Computed values

Formula & Symmetry & Method & Result \\
\hline
Al3GaNi2Sc3 & P-6, No. 174 & DFT-r2SCAN & shear modulus 56 GPa; Young's modulus 143 GPa \\
TlPbI3 & Cmcm & r²SCAN+rVV10 & magnetic moment 0.00 μB/atom \\
CsCoCl4 & P-1 & DFT-HSE06 & calculated least direct gap 3.13 eV \\
RbNd2CuS4 & Cmcm & DFT-r2SCAN & formation energy -1.90 eV/atom \\
Cl3ISr2 & P3m1, No. 156 & HSE06+D3 & volume 31.4 Å³/atom \\
cubic Laves phase Be2Ta & - & DFT-PBE & magnetic moment 0.00 μB/atom \\
HoB2C2 & P4/mbm & DFT-PBE & shear modulus 126.8 GPa; Young's modulus 309 GPa \\
(C4H8S2)(C2I2) & C2/m & r²SCAN+D4 & volume 15.3 Å³/atom \\